Calculated properties

Sr2Zn3Al5 [Ibam] by DFT-r2SCAN -> mean Bader charge (Sr) 1.33 e, mean Bader charge (Zn) -1.22 e, mean Bader charge (Al) 0.20 e
BaOsGa3 [Pm-3m] by DFT-r2SCAN -> absorption of a small sphere in water (400 to 700 nm) 7.6 μm²/μm³, absorption of a small sphere in water (700 to 1350 nm) 5.2 μm²/μm³
V3Mo3Ru [P2_1/m] by DFT-r2SCAN -> resistivity times mean free path along worst axis 12.1 ×10⁻¹⁶ Ω m²
ScV2Fe9 [R-3m] by DFT-r2SCAN -> magnetic moment 1.3 μB per atom
CrGeIrO6 [P4_2nm] by r2SCAN+U -> electrons per atom (filled shells, Cr 3d) 4.0, band centre from the valence band top (filled shells, Cr 3d) -2.66 eV, electrons per atom (filled shells, Ge 4s) 0.6, band centre from the valence band top (filled shells, Ge 4s) -8.61 eV, electrons per atom (filled shells, Ge 4p) 0.9, band centre from the valence band top (filled shells, Ge 4p) -6.02 eV
La3Al [Pm-3m] by DFT-r2SCAN -> volume 31 Å³ per atom
Ti6Sb2S [P-62m] by DFT-r2SCAN -> resistivity times mean free path along worst axis 32.5 ×10⁻¹⁶ Ω m², spin polarisation of current -16 %
Y2CSe [P63/mmc] by DFT-r2SCAN -> shear modulus 72.6 GPa, Young's modulus 177 GPa, Poisson ratio 0.22, density 5.49 g/cm³, hydrostatic bulk modulus 104 GPa, universal anisotropy index 0.02